Simulation summary

Within HSE06@PBE, KNa2N9 (C2/m) is found to have a calculated E_g of 5.40 eV.

Within MACE-MPA-0 (machine-learned potential), TiCoNiAl (P4mm) (remark: without LO-TO splitting) is found to have a highest optical phonon frequency at Γ of 358 cm-1.

Within WC, the TiNbO4(100) surface (I-4m2) (7.9 Å film) is found to have a calculated E_g of 0.00 eV.

Within PBE0@PBE, a two-dimensional crystal of ordered Hf0.5Zr0.5SSe (P2/m) (2 layers) is found to have a calculated minimum direct band gap of 2.117 eV.

Within DFT-PBE, the CsGaS2-mC16(001) surface (C2/c) (13.8 Å film) is found to have an E_vac − E_CBM of 2.59 eV.

The point defect P_As (q = 0) in Al6P5As (P-4m2) (48-atom cell, from the pure elements) was studied in r2SCAN+rVV10 (remark: doubtful: it includes the strain energy of another functional's geometry), where its formation energy E_f equals -0.28 eV.

A (111)-oriented slab of Rh (about 11 Å thick, with Ir for the outermost Rh) was studied in DFT-PBEsol, where its density of electronic states g(E) within roughly 0.2 eV on either side of the Fermi level equals 1.319 states/eV per atom.

ordered Mg0.25Zn0.75O (P3m1) was studied in SevenNet-l3i5 (machine-learned potential), where its mean atomic volume equals 12.4 Å^3/atom.

ordered Hf0.5Zr0.5O2 (I4_1/a) was studied in DFT (LDA), where its mean atomic volume equals 10.7 Å^3/atom.

The point defect Al_Si in ZnSiPAs (Cc) (1 in 8) was studied in DFT-PBEsol, where its substitution energy E_sub equals 0.17 eV.

the ordered Al0.5In0.5CuO2(11-20) surface (P-3m1) (7.8 Å film) was studied in DFT-PBE, where its specific surface energy equals 0.67 J/m^2.

Within DFT (LDA), the point defect Ga_Si in WSiGe (Cmmm) (1 in 12) is found to have a density of electronic states g(E) within roughly 0.4 eV on either side of the Fermi level of 0.207 states/eV per atom.

the tetragonal rutile SnO2(001) surface (4.8 Å film) was studied in DFT-r2SCAN, where its E_vac − E_CBM equals 5.55 eV. In experiments on SnO2 (P42/mnm), the electron affinity is 4.8 eV.

the wurtzite HgS(10-10) surface (14.7 Å film) was studied in DFT-HSE06, where its ionization potential (IP) equals 6.13 eV. Experiment gives HgS (phase not stated) an ionisation energy of 5.9 eV (photoelectric threshold).

Within DFT-r2SCAN, Ga3AsSb2 (Imm2) is found to have a mean atomic volume of 26.7 Å^3/atom.

Within DFT-PBE, the TaNb2HfC3(11-20) surface (R3m) (4.8 Å film) is found to have an electron work function of 3.64 eV.

Within DFT-PBEsol, the point defect V_Sn (q = 0) in Heusler TiFe2Sn (Fm-3m) (32-atom cell) is found to have a density of electronic states g(E) within roughly 0.4 eV on either side of the Fermi level of 0.866 states/eV per atom, a spin polarization ratio near the Fermi energy of -29.80 %, a net spin magnetisation per cell of 2.992 Bohr magnetons and a maximum local spin moment of 0.469 Bohr magnetons.

Within DFT-r2SCAN, the hexagonal CdSe(10-10) surface (14.9 Å film) is found to have an E_vac − E_CBM of 4.45 eV. In the lab, CdSe (P63mc) shows an electron affinity of 4.95 eV (approximate value).

A two-dimensional crystal of CdGeBr6 (R3) (1 layer) was studied in DFT (LDA), where its E_vac − E_CBM equals 5.44 eV.

the AgCrS2(11-20) surface (R3m) (5.2 Å film) was studied in PET-OMat-S (machine-learned potential), where its specific surface energy equals 0.57 J/m^2.

Within AM05, Ta2WMo2 (C2/m) is found to have a density of electronic states g(E) within roughly 0.2 eV on either side of the Fermi level of 0.494 states/eV per atom.

In2SbAs (P-4m2) was studied in DFT-PBE, where its highest Gamma-point phonon wavenumber of the calculated cell equals 184.0 cm-1 and its mixing enthalpy with respect to F-43m InAs and F-43m InSb equals 21.29 meV per atom.

Within DFT-PBE, the ordered W0.5Mo0.5Si2(100) surface (C2/m) (12.1 Å film) is found to have an electron work function of 4.40 eV.

Sn substituting for Ga in zinc-blende GaN (F-43m) (1 in 16) was studied in DFT-PBEsol (remark: doubtful), where its net spin magnetisation per cell equals 0.382 Bohr magnetons and its maximum local spin moment equals 0.032 Bohr magnetons.